Computed values

Calculations on an O atom (bonded to 1 In, 1 Ga and 1 Zn; 3.05 Å from the defect) at an O vacancy holding one H (charge -1; as H on metal; the missing O was bonded to 2 In, 1 Ga and 1 Zn; nearest metals Ga at 1.7 Å, Zn at 2.6 Å, In at 2.6 Å, In at 3.0 Å and Zn at 3.4 Å) in underdense amorphous InGaZnO4 of density 4.75 g/cm³ with LAK on r2SCAN geometries (remark: such values missed their lab check; a learned potential made the glass; it may ionize in a larger cell; metals trap two of the electrons, and in HSE06 such forms are almost never as stable as charge +1; includes a lasting rearrangement of the glass) yield a C_Q (e²qQ/h) of ¹⁷O of 4.30 MHz.